{"formula": "O6PbSc2Sn", "sg": "R3, no. 146", "case": "neutral vacancy on the Sc sublattice (site 2 of 2), 30-atom cell, from the pure elements", "xc": "rVV10", "remark": "doubtful: it includes the strain energy of another functional's geometry", "formation energy [eV]": 9.87}